Calculations on TaN (P-6m2, No. 187) with RPBE on rescaled r2SCAN geometries (remark: not checked against measurements) yield a bulk Sharvin conductance per unit area in the [1-100] direction at 300 K of 0.0413 ×10¹⁵ S/m².
Calculations on Mo3Si (Pm-3n, No. 223) with PBEsol on rescaled r2SCAN geometries (remark: not checked against measurements) yield a bulk Sharvin conductance per unit area in the [1-10] direction at 300 K of 0.771 ×10¹⁵ S/m².
With PBEsol + non-self-consistent spin-orbit coupling on rescaled r2SCAN geometries, we obtain for WSi2 (I4/mmm, No. 139) (remark: not checked against measurements) a bulk Sharvin conductance per unit area in the [1-1-1] direction at 300 K of 0.164 ×10¹⁵ S/m².
With PBEsol + non-self-consistent spin-orbit coupling on rescaled r2SCAN geometries, we obtain for WC (P-6m2) (remark: not checked against measurements) a bulk Sharvin conductance per unit area in the [11-20] direction at 300 K of 0.298 ×10¹⁵ S/m².
With PBEsol + non-self-consistent spin-orbit coupling on rescaled r2SCAN geometries, we obtain for IrAl (Pm-3m, No. 221) (remark: not checked against measurements) a bulk Sharvin conductance per unit area in the [1-10] direction at 300 K of 0.307 ×10¹⁵ S/m².
With PBEsol on rescaled r2SCAN geometries, we obtain for Mo3Al (Pm-3n) (remark: not checked against measurements) a bulk Sharvin conductance per unit area in the [111] direction at 300 K of 0.497 ×10¹⁵ S/m².
Calculations on TiN (Fm-3m) with RPBE on rescaled r2SCAN geometries (remark: not checked against measurements) yield a bulk Sharvin conductance per unit area in the [1-21] direction at 300 K of 1.26 ×10¹⁵ S/m².
Calculations on VSi2 (P6222) with PBEsol on rescaled r2SCAN geometries (remark: not checked against measurements) yield a bulk Sharvin conductance per unit area in the [2-1-10] direction at 300 K of 0.430 ×10¹⁵ S/m².
With RPBE on rescaled r2SCAN geometries, we obtain for Ru (P63/mmc, No. 194) (remark: not checked against measurements) a bulk Sharvin conductance per unit area in the [1-210] direction at 300 K of 1.43 ×10¹⁵ S/m².
With r²SCAN, we obtain for NbP (I41md, No. 109) (remark: not checked against measurements) a bulk Sharvin conductance per unit area in the [1-10] direction at 300 K of 0.0661 ×10¹⁵ S/m².
Calculations on NiAl (Pm-3m, No. 221) with r²SCAN (remark: not checked against measurements) yield a bulk Sharvin conductance per unit area in the [001] direction at 300 K of 0.988 ×10¹⁵ S/m².
With RPBE on rescaled r2SCAN geometries, we obtain for CoSi (P213) (remark: not checked against measurements) a bulk Sharvin conductance per unit area in the [111] direction at 300 K of 0.0771 ×10¹⁵ S/m².
With PBEsol on rescaled r2SCAN geometries, we obtain for ZrN (Fm-3m, No. 225) (remark: not checked against measurements) a bulk Sharvin conductance per unit area in the [100] direction at 300 K of 1.06 ×10¹⁵ S/m².
With r²SCAN, we obtain for Al3Ti (I4/mmm) (D022 structure) (remark: not checked against measurements) a bulk Sharvin conductance per unit area in the [100] direction at 300 K of 0.551 ×10¹⁵ S/m².
Calculations on Nb (Im-3m, No. 229) with PBEsol + non-self-consistent spin-orbit coupling on rescaled r2SCAN geometries (remark: not checked against measurements) yield a bulk Sharvin conductance per unit area in the [1-21] direction at 300 K of 1.92 ×10¹⁵ S/m².
With PBEsol on rescaled r2SCAN geometries, we obtain for Al (Fm-3m, No. 225) (remark: not checked against measurements) a bulk Sharvin conductance per unit area in the [001] direction at 300 K of 1.55 ×10¹⁵ S/m².